Calculated properties

Q: What does r2SCAN, with HSE06's ε∞ give for monoclinic InCrCl6 (space group C2)?
A: The max. k_t² is 0.2 %, the g33,max is 42.3 mV m/N, the highest thin-film figure of merit for energy harvesting (e31,f²/ε) is 0.2 GPa and the maximum thickness-shear electromechanical coupling coefficient k² is 0.7 %.

Q: What does DFT (r2SCAN) give for enargite-type copper thiophosphate?
A: The max. k_t² is 0.3 %, the piezoelectric charge coefficient d33 along the direction of its maximum is 1.9 pC/N, the highest longitudinal piezoelectric stress constant is 0.23 C/m2, the largest thin-film transverse piezoelectric coefficient e31,f is 0.18 C/m2, the g33,max is 20.5 mV m/N and the highest thin-film figure of merit for energy harvesting (e31,f²/ε) is 0.3 GPa.

Q: What does DFT (r2SCAN) give for rhombohedral Sr3Si9B36C (space group R3m)?
A: The max. k_t² is 0.0 %, the piezoelectric charge coefficient d33 along the direction of its maximum is 0.1 pC/N, the highest longitudinal piezoelectric stress constant is 0.02 C/m2, the largest thin-film transverse piezoelectric coefficient e31,f is 0.01 C/m2, the g33,max is 0.6 mV m/N and the highest thin-film figure of merit for energy harvesting (e31,f²/ε) is 0.0 GPa.

Task: estimate the r2SCAN+rVV10 result for tetragonal In2TeS2 (space group I41md).
Answer: max. k_t² 1.7 %, piezoelectric charge coefficient d33 along the direction of its maximum 8.4 pC/N, highest longitudinal piezoelectric stress constant 0.20 C/m2, largest thin-film transverse piezoelectric coefficient e31,f 0.20 C/m2, g33,max 127.8 mV m/N and highest thin-film figure of merit for energy harvesting (e31,f²/ε) 0.7 GPa

Task: estimate the r2SCAN+rVV10 result for rhombohedral Bi2TeS2 (space group R3m).
Answer: max. k_t² 7.3 %, piezoelectric charge coefficient d33 along the direction of its maximum 23.3 pC/N, highest longitudinal piezoelectric stress constant 0.76 C/m2, largest thin-film transverse piezoelectric coefficient e31,f 0.82 C/m2, g33,max 126.7 mV m/N and highest thin-film figure of merit for energy harvesting (e31,f²/ε) 0.9 GPa

Task: estimate the DFT (r2SCAN) result for orthorhombic Mg2InPN4 (space group Pmn21).
Answer: max. k_t² 5.6 %, piezoelectric charge coefficient d33 along the direction of its maximum 6.1 pC/N, highest longitudinal piezoelectric stress constant 1.23 C/m2, largest thin-film transverse piezoelectric coefficient e31,f 1.02 C/m2, g33,max 61.5 mV m/N and highest thin-film figure of merit for energy harvesting (e31,f²/ε) 11.1 GPa

Q: What does DFT (r2SCAN) give for InAl3N4 (space group Cm)?
A: The max. k_t² is 4.0 %, the piezoelectric charge coefficient d33 along the direction of its maximum is 4.44 pC/N, the highest longitudinal piezoelectric stress constant is 1.13 C/m2, the largest thin-film transverse piezoelectric coefficient e31,f is 0.89 C/m2, the g33,max is 47.5 mV m/N and the highest thin-film figure of merit for energy harvesting (e31,f²/ε) is 8.9 GPa.

Q: What does r2SCAN+rVV10, with HSE06's ε∞ give for defect chalcopyrite manganese gallium selenide?
A: The max. k_t² is 0.1 %, the g33,max is 20.9 mV m/N, the highest thin-film figure of merit for energy harvesting (e31,f²/ε) is 0.2 GPa and the maximum thickness-shear electromechanical coupling coefficient k² is 0.4 %.